Formula  Space group  System  Theory  Remark  Formation energy E_f [eV]
Pb3CdSn3Te7  P1  neutral Te-on-Sn antisite (site 3 of 3), 28-atom cell, from the pure elements  DFT (PBEsol)  -  1.2
CsCdZn3As3  Pmm2  neutral Cd self-interstitial, 32-atom cell, from the pure elements  r2SCAN meta-GGA  doubtful  2.5
W4Mo3  C2/m  neutral W monovacancy (site 1 of 2), 28-atom cell, Mo-rich  r2SCAN meta-GGA  -  3.6
Ru2NiB2  P4/mbm  neutral B vacancy, 40-atom cell, from the pure elements  SG4  doubtful: it includes the strain energy of another functional's geometry  1.0
PdAl5  I4/mcm  neutral Pd monovacancy, 48-atom cell, Al-rich  SevenNet-0 (machine-learned potential)  -  0.8
KTaO3  C2/m  neutral O vacancy (site 2 of 3), 30-atom cell, from the pure elements  GAM  doubtful: it includes the strain energy of another functional's geometry  6.6
In4Al3P7  R3m  neutral Al monovacancy (site 2 of 3), 42-atom cell, from the pure elements  DFT (PBEsol)  doubtful: a label or description may not fit the structure that was computed  4.0
Hg3Zn2Se2Te3  Cm  neutral Zn vacancy (next to 2 Se and 2 Te), 30-atom cell, from the pure elements  MACE-MPA-0 (machine-learned potential)  -  1.2
Pd8Ge  I4/mmm  neutral Pd monovacancy (next to 2 Ge and 10 Pd), 27-atom cell, Pd-rich  HSE06 hybrid DFT  doubtful: it includes the strain energy of another functional's geometry  0.8
Cr4SnSe8  F-43m  neutral Sn-on-Se antisite (3-fold site), 26-atom cell, from the pure elements  DFT (PBEsol)  -  2.2
CaMgRh2Ge2  C2/m  neutral Ca vacancy, 24-atom cell, from the pure elements  r²SCAN-L  doubtful: it includes the strain energy of another functional's geometry  3.2
ZrSn2O6  P-31m  neutral O monovacancy, 27-atom cell, from the pure elements  DFT (PBEsol)  -  4.0